Calculations on an O dangling bond (backed by one Si) with added H near the interface of amorphous SiO2 on monolayer MoS2 (1.1 Å into the amorphous SiO2 from interface 1) with r2SCAN+rVV10 (remark: one site in one model; shallow levels aren't counted; a lower structure may be missing) yield an energetically favoured defect charge q throughout the energy gap of single-layer MoS2 of 0.00 e.

With HSE, we obtain for an oxygen vacancy with F added, close to the interface between SiO2 and Si(001) (model 2) (Si side of interface 1, d = 0.8 Å) (remark: one site in one model) a total spin magnetization in charge state +1 of 0.00 μ_B, a shortest bond length of the F atom, to Si, charge state +1 of 1.749 angstrom and an IAO charge of the F atom, charge state +1 of -0.46 e.